{"formula": "oxygen vacancy with 2 neighboring O replaced by 2 N near the interface between amorphous SiO2 and amorphous InGaZnO4 (model 2)", "case": "6.6 Å into the a-InGaZnO4 from interface 1", "xc": "HSE06", "remark": "one site in one model; one charge is only metastable; the glass itself may hold the carrier; the defect moves or rebonds away from this site; an unsure charge correction; this method missed its lab check", "(+2/0) charge transition level above the VBM of amorphous InGaZnO4 [eV]": 2.77}